DFT results

According to DFT (PBEsol), Mo on Co's site in CoSi (P213) (remark: not checked against measurements) has a formation energy relative to that of Mo's most stable site (extreme Co-rich limit, where a native defect costs no energy) of 1.93 eV, a formation energy relative to that of Mo's most stable site (extreme Si-rich limit, where a native defect costs no energy) of 0.00 eV and a formation energy relative to that of Mo's most stable site (chemical potentials midway between their two extremes) of 0.00 eV.
At the DFT (PBEsol) level, Mo on Ni's site in NiAl (Pm-3m) (remark: not checked against measurements) shows a formation energy relative to that of Mo's most stable site (extreme Ni-rich limit, where a native defect costs no energy) of 0.78 eV, a formation energy relative to that of Mo's most stable site (extreme Al-rich limit, where a native defect costs no energy) of 0.00 eV and a formation energy relative to that of Mo's most stable site (chemical potentials midway between their two extremes) of 0.00 eV.